Simulation summary

## Sn2IF3 (space group Cmcm, no. 63), n-type carriers
r2SCAN + spin-orbit coupling results
peak τ-scaled power factor σS²/τ at room temperature: 17 ×10¹⁰ W/(m K² s)
peak τ-scaled power factor σS²/τ at 600 K: 47 ×10¹⁰ W/(m K² s)
peak τ-scaled power factor σS²/τ at 900 K: 71 ×10¹⁰ W/(m K² s)

## calcium selenate (space group I4_1/a, no. 88), mobile holes (h⁺)
HSE06 + spin-orbit coupling results
remark: The holes are so heavy that they may hop rather than move in bands, which the calculation assumes
peak τ-scaled power factor σS²/τ at room temperature: 20 ×10¹⁰ W/(m K² s)
peak τ-scaled power factor σS²/τ at 600 K: 23 ×10¹⁰ W/(m K² s)
peak τ-scaled power factor σS²/τ at 900 K: 25 ×10¹⁰ W/(m K² s)